low-density amorphous InGaZnO4 (4.75 g/cm³), O atom (bonded to 2 Ga and 1 Zn; 2.92 Å from the defect) at an O vacancy (charge +2; the missing O was bonded to 2 In and 1 Ga; nearest metals In at 2.1 Å, In at 2.3 Å, Ga at 2.7 Å, Ga at 3.3 Å and Ga at 3.9 Å) by r2SCAN (remark: not checked against measurements; a learned potential made the glass; without the cell's charged background, about 0.2 eV higher per unit of positive charge; with the core hole its sign may differ) → initial-state O 1s binding-energy shift (relative to its element's mean in the defect-free film) -0.15 eV, initial-state O 1s binding-energy shift (relative to the same atom without the defect) -0.01 eV